First-principles data

| Compound | Symmetry | Case | Functional | Remark | Ordinary low-field Hall coefficient R_H for B ∥ a at 295 K (negative for electrons) [×10⁻¹⁰ m³/C] | 295 K ordinary Hall coeff. (low field, B along b, − for electrons, + for holes) [×10⁻¹⁰ m³/C] | low-field ordinary R_H (295 K, H ∥ c) [×10⁻¹⁰ m³/C] | Ordinary Hall coefficient R_0 in the weak-field limit at 295 K, averaged over directions (negative for electron-like carriers) [×10⁻¹⁰ m³/C] |
|---|---|---|---|---|---|---|---|---|
| Pd₃B | Pnma, #62 | after r2SCAN structural relaxation, unit cell with c < a < b | r2SCAN + Boltzmann transport with a constant mean free path | this method missed its lab check; the bands' parts of the mean Hall coefficient nearly cancel, so unequal scattering could change even its sign | 0.648 | 1.00 | -5.24 | -1.20 |